DFT results

Crystal, Case, Theory, Remark, Result
a parallel bilayer of GaSe with its upper layer shifted 5/12 of the cell's long diagonal from AbbA AbbA stacking, "at -2% biaxial strain, sites lettered from the bottom, anions in capitals, AbbA BccB is at 1/3", r2SCAN+rVV10, not checked against measurements, energy referenced to the AbbA BccB configuration 6.87 meV per unit cell; interlayer gap Δz between the interfacial atomic planes 3.399 Å; electrostatic potential offset between vacuum plateaus (top minus bottom) -11.0 mV
a bilayer of GaSe-type In2SSe (Se-In-In-S from the bottom) on GaSe-type In2SSe (S-In-In-Se from the bottom) in AbbA AbbA stacking, "sites lettered from the bottom, anions in capitals", rev-vdW-DF2, not checked against measurements; sensitive to the choice of valence shells, energy referenced to the AbbA BccB configuration 82.33 meV per unit cell; interlayer gap Δz between the interfacial atomic planes 3.747 Å
bilayer of GaSe-type GaInTe2 (Te-Ga-In-Te from the bottom) on GaSe-type GaInTe2 (Te-In-Ga-Te from the bottom) in AbbA AbbA stacking, "stacking sequence read from the bottom up, capital letters denote anions", r2SCAN+rVV10, not checked against measurements, energy referenced to the AbbA BccB configuration 92.53 meV per unit cell; interlayer gap Δz between the interfacial atomic planes 4.341 Å
a bilayer of GaSe-type GaInS2 (S-In-Ga-S from the bottom) on GaSe midway between AbbA BccB and AbbA CaaC stacking, "sites lettered from the bottom, anions in capitals, strained to a common lattice", DFT (LDA), not checked against measurements, energy referenced to the AbbA BccB configuration 13.55 meV per unit cell; interlayer gap Δz between the interfacial atomic planes 3.113 Å; electrostatic potential offset between vacuum plateaus (top minus bottom) 279.9 mV
bilayer of GaSe-type Ga2SSe (S-Ga-Ga-Se from the bottom) on GaSe midway between AbbA BccB and AbbA CaaC stacking, "atomic planes listed from the bottom, A/B/C for anions, layers strained to share one in-plane unit cell", DFT (LDA), not checked against measurements, energy referenced to the AbbA BccB configuration 16.29 meV per unit cell; interlayer gap Δz between the interfacial atomic planes 3.183 Å; electrostatic potential offset between vacuum plateaus (top minus bottom) 208.4 mV
bilayer of GaSe-type GaInSe2 (Se-Ga-In-Se from the bottom) in AbbA CaaC stacking, "stacking sequence read from the bottom up, capital letters denote anions", HSE06-D3(BJ) on r2SCAN+rVV10 geometries, "not checked against measurements; sensitive to the layer spacing, which this method didn't relax", energy referenced to the AbbA BccB configuration 4.73 meV per unit cell